Calculations on Bi$_3$SbSe$_6$ in R3m, rhombohedral with r²SCAN+D3(BJ)+SOC (remark: doubtful: the gap is so narrow that the bands may be crossed or inverted) yield a computed lowest direct band-gap energy E$_{dir}$ of 0.098 eV.

Calculations on ZnHg$_2$PbTe$_4$ in R3m, rhombohedral (same cell size and shape as CdHg$_2$ZnTe$_4$) with vdW-DF3-opt1 (remark: doubtful: the gap is so narrow that the bands may be crossed or inverted) yield a computed lowest direct band-gap energy E$_{dir}$ of 0.345 eV.